## Sc2Ni2Si(010) surface in C2/c, 10.0 Å thick film
vdW-DF3-opt2 results
DOS within ~0.2 eV of EF: 0.761 states/eV per atom

## Pd4AuIn in C2/m
MVS results
DOS within ~0.2 eV of EF: 0.373 states/eV per atom

## NiSn2(100) surface in Pnma, 10.1 Å thick film
OFR2 results
DOS within ~0.2 eV of EF: 0.628 states/eV per atom

## Ba3Au2Ge4(001) surface in C2/m, 9.0 Å thick film
HSE06 results
DOS within ~0.2 eV of EF: 0.551 states/eV per atom

## NiSn in P63/mmc
r²SCAN-L results
DOS within ~0.2 eV of EF: 0.520 states/eV per atom
mean carrier speed at the Fermi energy: 6.980 10⁵ m/s

## SrCaInN(110) surface in Cmcm, 10.6 Å thick film
r2SCAN results
DOS within ~0.2 eV of EF: 0.317 states/eV per atom

## AuSn4 in I41/a
r2SCAN results
DOS within ~0.2 eV of EF: 0.478 states/eV per atom

## MoRu2Ni(100) surface in Imm2, 5.4 Å thick film
HSE06 results
DOS within ~0.2 eV of EF: 0.812 states/eV per atom

## PtNiCu3 in Imm2, (010) surface, 3.5 Å film
r²SCAN+rVV10 results
DOS within ~0.2 eV of EF: 0.666 states/eV per atom
degree of spin polarisation around EF: -44.23 %
largest atomic spin magnetic moment: 0.805 μ_B

## V3Mo2Ru in P4/mmm
PBEsol results
DOS within ~0.2 eV of EF: 0.699 states/eV per atom
shear modulus (VRH average): 91.08 GPa
E_Hill: 244.1 GPa
C11: 439.3 GPa
C12: 167.7 GPa
C13: 158.9 GPa

## Cu2PSe4(101) surface in I-42m, 14.5 Å thick film
r2SCAN results
DOS within ~0.2 eV of EF: 0.844 states/eV per atom

## Al5Si in P-62m, (10-10) surface, 16.9 Å film
r2SCAN results
DOS within ~0.2 eV of EF: 0.393 states/eV per atom